First-principles data

## Ag2SnSeS2 in Cc
DFT (r2SCAN) results
formation energy: -0.31 eV/atom